First-principles data

1. BaCu (R-3m, No. 166): DFT-r2SCAN calculated density 4.65 g/cc, cohesive energy per atom 3.01 eV/atom, electronic density of states at the Fermi level N(E_F) 0.53 per eV per atom
2. Cu: the Cu(111) surface with 2 Cu and 1 Si added, structure b661ea: PBEsol energy relative to the starting structure -0.60 eV
3. (0001)-oriented h-boron nitride surface (P63/mmc, No. 194): band alignment in G0W0 (on r2SCAN's bands) IP (G0W0, most stable surface) 7.29 eV, depth of the G0W0 quasiparticle conduction band edge below the vacuum level 0.97 eV; vs measured: BN (cubic, F-43m): electron affinity -0.3 eV
4. Pd9Tl2Pb (I4mm, No. 107): DFT-r2SCAN cell volume per atom 16.6 A^3/atom
5. calcium nitride bromide (Ca2NBr) (R-3m, No. 166): DFT-r2SCAN calculated density 3.54 g/cc, decomposition energy (negative if stable) -125 meV per atom
6. lutetium oxyfluoride (LuOF) (R-3m, No. 166): r2SCAN+rVV10 formation energy from the elements -4.08 eV/atom
7. SiC: 4H-SiC with 3 Si added and 2 C removed, structure f406a5: PBEsol energy relative to the starting structure -1.18 eV
8. (0001)-oriented PbNbS2 surface (P-3m1, No. 164): DFT-r2SCAN work function 6.16 eV
9. (010)-oriented PtBeSi surface (Pnma, No. 62): DFT-r2SCAN work function 4.80 eV
10. Lu2BeO4 (Pnma, No. 62): DFT-r2SCAN calculated density 8.14 g/cc, decomposition energy (negative if stable) 42 meV per atom, cohesive energy per atom 6.97 eV/atom
11. CsInHf2O6 (P-1, No. 2): r2SCAN+rVV10 net spin moment 0.00 μB/atom
12. cesium magnesium chloride (CsMgCl3) (P63/mmc, No. 194), (10-10) slab: r2SCAN+rVV10 IP 6.48 eV
13. Si: the Si(001) surface with 1 Al and 3 N added, structure dd8186: DFT-r2SCAN energy relative to the starting structure -1.26 eV
14. Cu2O, doped with 10^17 cm⁻³ Li, grown at 600 °C with anion share 0.65: HSE06 with PBEsol spin-orbit and vibrational shifts acceptor energy level 0.145 eV
15. LaPtSi3 (P4/nmm, No. 129): DFT-r2SCAN cell volume per atom 18.3 A^3/atom
16. Li2ZrMoO6 (R3, No. 146): r2SCAN+rVV10 formation energy from the elements -2.69 eV/atom